Computed values

Formula & Symmetry & Case & Method & Result \\
\hline
Ca$_2$Rh$_3$Ni & R-3m & uniaxial strain ∥ [1-100]: +2% & HSE06 hybrid DFT & density of electronic states g(E) within roughly 0.2 eV on either side of the Fermi level 0.571 states/eV per atom; strain energy 2.904 meV/atom; uniaxial normal stress (compression negative) 2.769 GPa \\
Hf2ZrNbN4 & Pmmm & - & TM & density of electronic states g(E) within roughly 0.2 eV on either side of the Fermi level 0.340 states/eV per atom \\